When the (001) surface of cotunnite-type ZrO2 in Pnma is calculated with DFT-r2SCAN, the ionization energy is 7.31 eV.